Computed values

1. CuFeC2O6 (R-3): r²SCAN maximum atomic magnetic moment μ_max 3.79 μB, saturation magnetization 0.62 T, energy advantage of parallel spin alignment over the best alternative arrangement 11 meV per magnetic atom